First-principles data

Zr₅SnSi₂ (I4/mcm); DFT (r2SCAN); ε_1 at 633 nm: 4.2; imaginary permittivity ε″ at 633 nm: 17